At the r2SCAN level, Cd3HgS3Se (P3m1, #156) shows a calculated bandgap energy of 0.8 eV.